{"formula": "Ba2HI2F", "sg": "#115", "case": "at T = 600 K", "xc": "r²SCAN+rVV10", "lattice thermal conductivity [W/(m K)]": 1.0, "isotopically pure lattice thermal conductivity [W/(m K)]": 1.0, "lattice thermal conductivity in 100 nm grains [W/(m K)]": 0.91, "lattice thermal diffusivity [mm²/s]": 0.72, "isochoric heat capacity [MJ/(m³ K)]": 1.39, "heat capacity weighted anharmonic linewidth percent of frequency": 8.0}
{"formula": "AgF3", "sg": "Pnma", "case": "at 300 K", "xc": "r2SCAN", "lattice thermal conductivity (a) [W/(m K)]": 4.6, "lattice thermal conductivity (b) [W/(m K)]": 4.0, "lattice thermal conductivity (c) [W/(m K)]": 3.9}
{"formula": "Ca4Se3S", "sg": "#123", "case": "at T = 300 K", "xc": "r²SCAN+rVV10", "lattice thermal conductivity (a) [W/(m K)]": 14, "lattice thermal conductivity (b) [W/(m K)]": 14, "lattice thermal conductivity (c) [W/(m K)]": 10}
{"formula": "Ca2GaSbSe5", "sg": "#36", "case": "at T = 300 K", "xc": "r²SCAN+rVV10", "lattice thermal conductivity [W/(m K)]": 0.97, "isotopically pure lattice thermal conductivity [W/(m K)]": 0.98, "lattice thermal conductivity in 100 nm grains [W/(m K)]": 0.86, "lattice thermal diffusivity [mm²/s]": 0.61, "isochoric heat capacity [MJ/(m³ K)]": 1.60, "heat capacity weighted anharmonic linewidth percent of frequency": 4.1}
{"formula": "NbOI2", "sg": "#5", "case": "at T = 600 K", "xc": "r²SCAN+rVV10", "lattice thermal conductivity (a) [W/(m K)]": 0.82, "lattice thermal conductivity (b) [W/(m K)]": 8.9, "lattice thermal conductivity (c) [W/(m K)]": 5.1}
{"formula": "TaRu7", "sg": "#187", "case": "at T = 600 K", "xc": "r2SCAN", "remark": "metallic, and in good metals electrons carry most of the heat; by r2SCAN, their part is 31 W/(m K) at 300 K; the lattice part leaves out scattering by electrons, so may be too high", "lattice thermal conductivity [W/(m K)]": 6.1, "isotopically pure lattice thermal conductivity [W/(m K)]": 6.5, "lattice thermal conductivity in 100 nm grains [W/(m K)]": 5.0, "lattice thermal diffusivity [mm²/s]": 2.1, "isochoric heat capacity [MJ/(m³ K)]": 2.91, "heat capacity weighted anharmonic linewidth percent of frequency": 0.81}
{"formula": "Mg2Al2Te2Se3", "sg": "#164", "case": "at T = 300 K", "xc": "r²SCAN+rVV10", "lattice thermal conductivity [W/(m K)]": 3.4, "isotopically pure lattice thermal conductivity [W/(m K)]": 3.4, "lattice thermal conductivity in 100 nm grains [W/(m K)]": 2.4, "lattice thermal diffusivity [mm²/s]": 2.3, "isochoric heat capacity [MJ/(m³ K)]": 1.48, "heat capacity weighted anharmonic linewidth percent of frequency": 3.4}
{"formula": "SrCaCo(PO4)2", "sg": "#2", "case": "at T = 300 K", "xc": "r²SCAN+U", "lattice thermal conductivity [W/(m K)]": 2.0, "isotopically pure lattice thermal conductivity [W/(m K)]": 2.0, "lattice thermal conductivity in 100 nm grains [W/(m K)]": 1.7, "lattice thermal diffusivity [mm²/s]": 0.88, "isochoric heat capacity [MJ/(m³ K)]": 2.27, "heat capacity weighted anharmonic linewidth percent of frequency": 3.0}